First-principles data

1. (100)-oriented WSi2C3 surface (I-4m2, #119), thickness t = 6.2 Å: HSE06 (remark: doubtful: it includes the strain energy of another functional's geometry) specific surface energy 1.75 J/m^2